Computed values

| crystal | symmetry | case | functional | remark | energy of substitution [eV] |
|---|---|---|---|---|---|
| fergusonite LaNbO4 | C2/c | Se substituting for Nb, 1 in 4 | AM05 | doubtful: it includes the strain energy of another functional's geometry | 7.46 |
| CrPd9Ag2 | P4/mmm | Ti substituting for Cr, 1 in 4 | r2SCAN | not the ground state; doubtful: it includes the strain energy of another functional's geometry | -0.41 |
| Mg$_5$ZnO$_6$ | P$\bar{3}$m1 | In substitutional on Zn, 1 in 4 | HSE06 | - | 2.89 |
| GaS (gallium(II) sulfide) | R$\bar{3}$m | Te substitutional on S, 1 in 26 | r2SCAN+D3(BJ) | - | 1.14 |
| SrPd$_4$Ag | F$\bar{4}$3m | Ca substitutional on Sr, 1 in 4 | HSE06 | - | -0.26 |
| MoPt$_2$Si$_3$ | Pmc2$_1$ | Cu substitutional on Pt (10-fold site), 1 in 8 | PBEsol | - | 1.49 |
| Ga$_5$As$_3$Te$_3$ | Pmm2 | Cd substitutional on Ga (next to 3 As and 1 Te), 1 in 15 | PET-OMAD-S (machine-learned potential) | - | 0.45 |
| BaZnAl$_3$ | I4mm | Sn substitutional on Al (5-fold site), 1 in 15 | HSE06 | - | -0.42 |